[r²SCAN on HSE06 geometries] zinc-blende GaAs (F-43m), Ga on As's site next to Ga on As's site, charge -1, spin 1/2, about C1 symmetry, nucleus: As with 4 Ga at 2.45 to 2.49 Å, 4.14 Å from the atom with the most spin (remark: sensitive to the k-mesh; the sign means little, as η is near 1): quadrupole coupling eQVzz/h of ⁷⁵As = -17.3 MHz
[PBEsol on HSE06 geometries] 4H-SiC (P63mc), As on Si's site next to Cl on C's site, 4H polytype, charge -1, spin 1/2, on the hexagonal site of C and the hexagonal site of Si, about C1 symmetry, nucleus: As with 3 C at 1.91 Å and 3 Si at 2.52 to 2.53 Å, part of the defect, 4.18 Å from the atom with the most spin: quadrupole coupling eQVzz/h of ⁷⁵As = -177 MHz, net spin on the atom (in its Voronoi cell) = 0.000 electrons